We ran MS2 on tetragonal PdCo₂Fe (P4/mmm) and found that its magnetic moment per atom is 1.65 μ_B/atom.

We ran PET-OMAD-S (machine-learned potential) on InGa3Sb2P6 (P-4m2) and found that its atomic volume is 23.8 Å^3/atom.

When trigonal AlGa₅N₅P (P3m1) (+2.25% shear strain between [1-100] and [11-20]) is calculated with revPBE+D3(BJ), the computed E_g is 0.00 eV.

When rhombohedral AlInMgO₄ (R3m) is calculated with PBEsol, the bulk elastic modulus is 160 GPa.

We ran PBEsol on CsCl-type thallium monobromide (Pm-3m) and found that its electron effective mass is 0.17 m₀. In the lab, it shows an electron mass of 0.5 m_e (cubic, polaron).

When trigonal Mg₂SSe (P3m1) is calculated with PET-OMAD-S (machine-learned potential), the atomic volume is 24.3 Å^3/atom.

We ran PBEsol on orthorhombic VTaTi₂Si₄ (Pmmm) (+2.4% uniaxial strain along [100]) and found that its distance from Ta to its farthest first-shell neighbor is 2.860 Å and its mean strain normal to the load axis is -0.805 %.

When C54-titanium disilicide (-1% uniaxial strain along [001]) is calculated with PBEsol, the distance from Ti to its farthest first-shell neighbor is 2.753 Å and the mean strain normal to the load axis is 0.150 %.

When tetragonal zirconium(IV) silicate (I-4m2) is calculated with PBEsol (remark: doubtful), the electron effective mass is 1.14 m₀.

We ran PET-OMat-S (machine-learned potential) on orthorhombic WNbCN (Pmm2) (-1.5% biaxial strain in the (010) plane) and found that its atomic volume is 10.7 Å^3/atom.

When a two-dimensional (2D) nanosheet of gallium monosulfide (+4.8% biaxial strain in its plane) is calculated with PBE, the strain energy is 35.75 meV per atom and the average in-plane stress (tensile positive) is 3.891 N/m.

We ran MACE-MPA-0 (machine-learned potential) on monoclinic Ni₃Fe₃Se₈ (C2/m) (-4.5% biaxial strain in the (001) plane, other dimensions held) and found that its strain energy is 36.86 meV per atom and its direction-averaged in-plane stress σ_ip (positive for tension) is -9.036 GPa.

When MnGaGe (P4/nmm) is calculated with LDA, the density of states within about 0.2 eV of the Fermi energy is 0.473 states/eV per atom, the spin polarisation of the electronic states near the Fermi level is 26.00 % and the largest local spin magnetic moment μ_spin is 2.473 Bohr magnetons. Experimentally, it has an ordered moment of 1.66 μB (Cu2Sb type, for Mn, M(I) site).

When trigonal PdCo₆ (P-3m1) (+1.5% biaxial strain in the (0001) plane) is calculated with PET-OMat-S (machine-learned potential), the atomic volume is 11.8 Å^3/atom.

We ran PBEsol on rhombohedral lunar caustic (R-3c) (remark: without LO-TO splitting) and found that its top zone-centre optical mode is 1307 1/cm.

When orthorhombic sodium zinc orthosilicate (C222₁) is calculated with r2SCAN, the computed E_g is 3.80 eV.

We ran PBE on cubic ZnMg₃O₄ (Pm-3m) and found that its computed minimum direct energy gap is 3.180 eV.

We ran PBE on cubic Al₄RhNi₃ (Im-3m) and found that its bulk elastic modulus is 167 GPa.

When NbCrN (P4/nmm) (-1.5% biaxial strain in the (001) plane) is calculated with r2SCAN, the density of states within about 0.2 eV of the Fermi energy is 0.334 states/eV per atom, the strain energy is 12.13 meV per atom and the direction-averaged in-plane stress σ_ip (positive for tension) is -11.98 GPa.

We ran rev-vdW-DF2 on hexagonal TaWTe₄ (P-6m2) (+1.5% biaxial strain in the (0001) plane) and found that its length of lattice vector a is 3.659 Å, its unit cell dimension c is 13.83 Å, its density ρ is 9.062 g/cc, its mean distance to the closest neighbouring atom is 2.780 Å, its smallest first-neighbour distance of tungsten is 2.759 Å and its distance from W to its farthest first-shell neighbor is 2.759 Å.

We ran PET-MAD-S 1.6 (machine-learned potential) on HfZrSiPd (Pm) and found that its min. optical phonon freq. at Γ (imag. as negative) is 87.50 1/cm.

We ran r2SCAN on orthorhombic CuInO (Cmme) (remark: doubtful: the average over energy may be far from the value at the Fermi level itself, and can even change the other way) and found that its density of states within about 0.4 eV of the Fermi energy is 0.138 states/eV per atom.

When RuCoNiSi6 (P3m1) is calculated with PBE, the atomic volume is 13.8 Å^3/atom.

We ran PBE on trigonal PbSi₂ (P3m1) and found that its density ρ is 5.410 g/cc, its mean distance to the closest neighbouring atom is 2.529 Å, its length of lattice vector a is 4.228 Å, its unit cell dimension c is 10.44 Å and its mean distance d_avg of the 4 nearest atoms from the Pb site is 2.655 Å.